formula	symmetry	system	theory	calculated band gap [eV]	lab value
reidite (ZrSiO4)	I41/a	(001) surface, 10.6 Å film	HSE06@PBE	6.05	bulk ZrSiO4 (phase not stated): band gap 6.5 eV (approximate)
gallium arsenide	-	thin (110)-oriented layer, about 10 Å thick, with Sb for the outermost As	HSE06@PBE	0.93	-